Calculated properties

PBEsol run on hcp Os finished: resistivity times mean free path, ρλ (in the basal plane) = 6.435 10⁻¹⁶ Ω m², resistivity times mean free path, ρλ (along c) = 4.306 10⁻¹⁶ Ω m²
PBEsol run on CaF2-type CoSi₂, ε_[001] = -3%, uniaxial finished: resistivity times mean free path, ρλ (in the basal plane) = 8.848 10⁻¹⁶ Ω m², resistivity times mean free path, ρλ (along c) = 9.772 10⁻¹⁶ Ω m², energy relative to the unstrained cell = 5.731 meV/atom, uniaxial stress, positive in tension = -4.980 GPa
PBEsol run on WTiN [R3m], at the lattice parameters of WMoN finished: resistivity times mean free path, ρλ (in the basal plane) = 9.938 10⁻¹⁶ Ω m², resistivity times mean free path, ρλ (along c) = 7.496 10⁻¹⁶ Ω m²
PBEsol run on B1 NbC, ε_[001] = +1.5%, uniaxial finished: resistivity times mean free path, ρλ (in the basal plane) = 7.086 10⁻¹⁶ Ω m², resistivity times mean free path, ρλ (along c) = 7.216 10⁻¹⁶ Ω m², energy relative to the unstrained cell = 4.783 meV/atom, uniaxial stress, positive in tension = 9.333 GPa